Calculations on a sheet of TaGaTe$_4$ (space group P2/m) (3 ML) with PBE+D3(BJ) yield a density of states within about 0.2 eV of the Fermi level of 0.482 states/eV per atom.